Crystal  Case  Method  Remark  Core-level Mo 3d5/2 binding energy (from the Fermi level, calibrated to one measured line) [eV]  Core-level Mo 3d5/2 binding-energy shift (relative to the substrate's own line) [eV]
Mo(110), with half a layer of O in threefold hollows (2×1)  surface Mo atom (bonded to O and 10 Mo, and to O and Mo of the adsorbate; 1.3 Å below the adsorbate-free surface's top heavy atom) beside intact adsorbed MoO2Cl2, coverage 0.89 per nm²  PBEsol ΔSCF on r²SCAN+rVV10 geometries  its lab check passed, but had no case like this; partly dissociated, with a bond stretched by over 18%  227.91  0.01